Calculated properties

scalar-relativistic ωB97M-V predicts that the argon–lanthanum neutral-atom pair in isolation (lowest-lying state found, measured from the free-atom dissociation limit) (remark: not checked against measurements) has a two-body interaction energy at 0.25 Å separation of 10374.5 eV, a two-body interaction energy at 0.3 Å separation of 6737.5 eV, a two-body interaction energy at 0.35 Å separation of 4538.8 eV, a two-body interaction energy at 0.4 Å separation of 3191.2 eV, a two-body interaction energy at 0.45 Å separation of 2325.7 eV and a two-body interaction energy at 0.5 Å separation of 1735.3 eV.
scalar-relativistic MP2 gives an isolated pair of neutral Y and Os atoms (lowest electronic state found, relative to the separate atoms) (remark: not checked against measurements) a two-body interaction energy at 0.4 Å separation of 6882.6 eV, a two-body interaction energy at 0.7 Å separation of 1036.1 eV, a two-body interaction energy at 0.8 Å separation of 617.8 eV, a two-body interaction energy at 0.9 Å separation of 371.3 eV and a two-body interaction energy at 1 Å separation of 223.9 eV.
scalar-relativistic CCSD(T) predicts that an isolated pair of neutral P and Y atoms (lowest electronic state found, relative to the separate atoms) (remark: not checked against measurements; less sure, as one determinant describes the pair poorly) has a two-body interaction energy at 1.4 Å separation of 21.12 eV.
scalar-relativistic Hartree-Fock gives the zinc–tin neutral-atom pair in isolation (lowest-lying state found, measured from the free-atom dissociation limit) (remark: not checked against measurements) a two-body interaction energy at 0.3 Å separation of 9255.8 eV, a two-body interaction energy at 0.35 Å separation of 6207.2 eV, a two-body interaction energy at 0.4 Å separation of 4356.5 eV, a two-body interaction energy at 0.45 Å separation of 3117.2 eV, a two-body interaction energy at 0.5 Å separation of 2216.0 eV and a two-body interaction energy at 0.6 Å separation of 1192.5 eV.
scalar-relativistic MP2 predicts that the zinc–ruthenium neutral-atom pair in isolation (lowest-lying state found, measured from the free-atom dissociation limit) (remark: not checked against measurements) has a two-body interaction energy at 0.3 Å separation of 8360.0 eV, a two-body interaction energy at 0.35 Å separation of 5618.7 eV, a two-body interaction energy at 0.4 Å separation of 3889.0 eV, a two-body interaction energy at 0.45 Å separation of 2789.4 eV, a two-body interaction energy at 0.5 Å separation of 2048.5 eV and a two-body interaction energy at 0.6 Å separation of 1069.8 eV.
scalar-relativistic LDA gives the sulfur–barium neutral-atom pair in isolation (lowest-lying state found, measured from the free-atom dissociation limit) (remark: not checked against measurements) a two-body interaction energy at 2 Å separation of -2.416 eV and a two-body interaction energy at 2.2 Å separation of -4.594 eV.
scalar-relativistic LDA predicts that the hydrogen–iodine neutral-atom pair in isolation (lowest-lying state found, measured from the free-atom dissociation limit) (remark: not checked against measurements) has a two-body interaction energy at 0.05 Å separation of 9857.3 eV, a two-body interaction energy at 0.07 Å separation of 6149.4 eV, a two-body interaction energy at 0.1 Å separation of 3566.7 eV, a two-body interaction energy at 0.125 Å separation of 2468.0 eV, a two-body interaction energy at 0.15 Å separation of 1804.1 eV and a two-body interaction energy at 0.2 Å separation of 1078.5 eV.
scalar-relativistic Hartree-Fock predicts that the selenium–lutetium neutral-atom pair in isolation (lowest-lying state found, measured from the free-atom dissociation limit) (remark: not checked against measurements) has a two-body interaction energy at 1.4 Å separation of 36.46 eV, a two-body interaction energy at 1.5 Å separation of 24.17 eV, a two-body interaction energy at 1.6 Å separation of 15.59 eV, a two-body interaction energy at 1.8 Å separation of 4.891 eV, a two-body interaction energy at 2 Å separation of -0.329 eV and a two-body interaction energy at 2.2 Å separation of -2.555 eV.
scalar-relativistic CCSD(T) gives the beryllium–aluminum neutral-atom pair in isolation (lowest-lying state found, measured from the free-atom dissociation limit) (remark: not checked against measurements) a two-body interaction energy at 0.05 Å separation of 10733.2 eV, a two-body interaction energy at 0.07 Å separation of 6875.8 eV, a two-body interaction energy at 0.1 Å separation of 4114.7 eV, a two-body interaction energy at 0.125 Å separation of 2896.7 eV, a two-body interaction energy at 0.15 Å separation of 2134.5 eV and a two-body interaction energy at 0.2 Å separation of 1283.5 eV.
scalar-relativistic Hartree-Fock predicts that the chromium–molybdenum neutral-atom pair in isolation (lowest-lying state found, measured from the free-atom dissociation limit) (remark: not checked against measurements) has a two-body interaction energy at 0.6 Å separation of 946.5 eV, a two-body interaction energy at 0.7 Å separation of 532.5 eV, a two-body interaction energy at 0.8 Å separation of 296.9 eV, a two-body interaction energy at 0.9 Å separation of 171.2 eV, a two-body interaction energy at 1 Å separation of 102.1 eV and a two-body interaction energy at 1.1 Å separation of 62.61 eV.
scalar-relativistic r2SCAN gives an isolated pair of neutral Mg and Y atoms (lowest electronic state found, relative to the separate atoms) (remark: not checked against measurements) a two-body interaction energy at 1.1 Å separation of 68.71 eV, a two-body interaction energy at 1.2 Å separation of 47.82 eV, a two-body interaction energy at 1.3 Å separation of 33.19 eV, a two-body interaction energy at 1.4 Å separation of 23.21 eV, a two-body interaction energy at 1.5 Å separation of 16.46 eV and a two-body interaction energy at 1.6 Å separation of 11.90 eV.
scalar-relativistic Hartree-Fock gives the helium–nitrogen neutral-atom pair in isolation (lowest-lying state found, measured from the free-atom dissociation limit) (remark: not checked against measurements) a two-body interaction energy at 2 Å separation of 0.320 eV, a two-body interaction energy at 2.2 Å separation of 0.152 eV, a two-body interaction energy at 2.4 Å separation of 0.071 eV and a two-body interaction energy at 2.6 Å separation of 0.033 eV.
scalar-relativistic PBE0 gives the lithium–oxygen neutral-atom pair in isolation (lowest-lying state found, measured from the free-atom dissociation limit) (remark: not checked against measurements) a two-body interaction energy at 1.2 Å separation of -1.177 eV and a two-body interaction energy at 1.3 Å separation of -2.302 eV.
scalar-relativistic ωB97M-V gives the iodine–xenon neutral-atom pair in isolation (lowest-lying state found, measured from the free-atom dissociation limit) (remark: not checked against measurements) a two-body interaction energy at 2.4 Å separation of 3.119 eV, a two-body interaction energy at 2.6 Å separation of 1.492 eV, a two-body interaction energy at 2.8 Å separation of 0.664 eV, a two-body interaction energy at 3 Å separation of 0.256 eV, a two-body interaction energy at 3.25 Å separation of 0.035 eV and a two-body interaction energy at 3.5 Å separation of -0.040 eV.
scalar-relativistic CCSD(T) gives the chlorine–tellurium neutral-atom pair in isolation (lowest-lying state found, measured from the free-atom dissociation limit) (remark: not checked against measurements) a two-body interaction energy at 1.5 Å separation of 18.84 eV, a two-body interaction energy at 1.6 Å separation of 10.96 eV, a two-body interaction energy at 1.8 Å separation of 2.278 eV, a two-body interaction energy at 2 Å separation of -1.262 eV and a two-body interaction energy at 2.2 Å separation of -2.433 eV.
scalar-relativistic ωB97M-V predicts that an isolated pair of neutral Zr and Cd atoms (lowest electronic state found, relative to the separate atoms) (remark: not checked against measurements) has a two-body interaction energy at 2.2 Å separation of 2.182 eV, a two-body interaction energy at 2.4 Å separation of 0.883 eV, a two-body interaction energy at 2.6 Å separation of 0.286 eV and a two-body interaction energy at 2.8 Å separation of 0.040 eV.
scalar-relativistic Hartree-Fock predicts that the magnesium–manganese neutral-atom pair in isolation (lowest-lying state found, measured from the free-atom dissociation limit) (remark: not checked against measurements) has a two-body interaction energy at 1 Å separation of 66.53 eV, a two-body interaction energy at 1.1 Å separation of 44.28 eV, a two-body interaction energy at 1.2 Å separation of 30.55 eV, a two-body interaction energy at 1.3 Å separation of 21.68 eV, a two-body interaction energy at 1.4 Å separation of 16.04 eV and a two-body interaction energy at 1.5 Å separation of 12.24 eV.
scalar-relativistic MP2 predicts that the cesium–lanthanum neutral-atom pair in isolation (lowest-lying state found, measured from the free-atom dissociation limit) (remark: not checked against measurements) has a two-body interaction energy at 1.5 Å separation of 68.63 eV, a two-body interaction energy at 1.6 Å separation of 48.77 eV, a two-body interaction energy at 1.8 Å separation of 25.25 eV, a two-body interaction energy at 2 Å separation of 12.95 eV, a two-body interaction energy at 2.2 Å separation of 6.368 eV and a two-body interaction energy at 2.4 Å separation of 2.925 eV.
scalar-relativistic MP2 predicts that the beryllium–chromium neutral-atom pair in isolation (lowest-lying state found, measured from the free-atom dissociation limit) (remark: not checked against measurements) has a two-body interaction energy at 2.2 Å separation of -0.355 eV.
scalar-relativistic Hartree-Fock predicts that the beryllium–strontium neutral-atom pair in isolation (lowest-lying state found, measured from the free-atom dissociation limit) (remark: not checked against measurements) has a two-body interaction energy at 0.35 Å separation of 966.3 eV, a two-body interaction energy at 0.4 Å separation of 696.3 eV, a two-body interaction energy at 0.45 Å separation of 510.1 eV, a two-body interaction energy at 0.5 Å separation of 381.6 eV, a two-body interaction energy at 0.6 Å separation of 227.9 eV and a two-body interaction energy at 0.7 Å separation of 146.3 eV.
scalar-relativistic PBE0 gives an isolated pair of neutral Ga and Mo atoms (lowest electronic state found, relative to the separate atoms) (remark: not checked against measurements) a two-body interaction energy at 1.3 Å separation of 39.31 eV, a two-body interaction energy at 1.4 Å separation of 25.38 eV, a two-body interaction energy at 1.5 Å separation of 16.24 eV, a two-body interaction energy at 1.6 Å separation of 10.26 eV, a two-body interaction energy at 1.8 Å separation of 3.818 eV and a two-body interaction energy at 2 Å separation of 0.926 eV.
scalar-relativistic PBE0 gives the iron–hafnium neutral-atom pair in isolation (lowest-lying state found, measured from the free-atom dissociation limit) (remark: not checked against measurements; lacks spin-orbit coupling, which matters here) a two-body interaction energy at 1 Å separation of 118.2 eV, a two-body interaction energy at 1.1 Å separation of 68.19 eV, a two-body interaction energy at 1.2 Å separation of 38.52 eV, a two-body interaction energy at 1.3 Å separation of 20.82 eV, a two-body interaction energy at 1.4 Å separation of 10.47 eV and a two-body interaction energy at 1.5 Å separation of 4.626 eV.
scalar-relativistic ωB97M-V gives the aluminum–gallium neutral-atom pair in isolation (lowest-lying state found, measured from the free-atom dissociation limit) (remark: not checked against measurements) a two-body interaction energy at 0.5 Å separation of 796.1 eV, a two-body interaction energy at 0.6 Å separation of 469.0 eV, a two-body interaction energy at 0.7 Å separation of 276.6 eV, a two-body interaction energy at 0.8 Å separation of 163.1 eV, a two-body interaction energy at 0.9 Å separation of 99.54 eV and a two-body interaction energy at 1 Å separation of 63.57 eV.
scalar-relativistic PBE0 predicts that the carbon–rubidium neutral-atom pair in isolation (lowest-lying state found, measured from the free-atom dissociation limit) (remark: not checked against measurements) has a two-body interaction energy at 0.9 Å separation of 72.03 eV, a two-body interaction energy at 1 Å separation of 44.52 eV, a two-body interaction energy at 1.1 Å separation of 27.64 eV, a two-body interaction energy at 1.2 Å separation of 17.35 eV, a two-body interaction energy at 1.3 Å separation of 11.05 eV and a two-body interaction energy at 1.4 Å separation of 7.131 eV.